We ran r2SCAN on Ti<sub>4</sub>Nb<sub>2</sub>In<sub>3</sub>C<sub>3</sub> (titanium niobium indium carbide) [C2/c, no. 15] and found that its electrons per atom (filled shells, In 5p) is 2.3, its band centre from the Fermi level (filled shells, In 5p) is -3.06 eV, its electrons per atom (filled shells, C 2p) is 3.3 and its band centre from the Fermi level (filled shells, C 2p) is -4.06 eV. We ran r2SCAN+rVV10 on C16H10ClN3O2Zn [P21/m] and found that its electrons per atom (filled shells, N 2p) is 3.6, its band centre from the valence band top (filled shells, N 2p) is -4.27 eV, its electrons per atom (filled shells, H 1s) is 0.7, its band centre from the valence band top (filled shells, H 1s) is -6.00 eV, its electrons per atom (filled shells, Cl 3p) is 5.7 and its band centre from the valence band top (filled shells, Cl 3p) is -1.11 eV.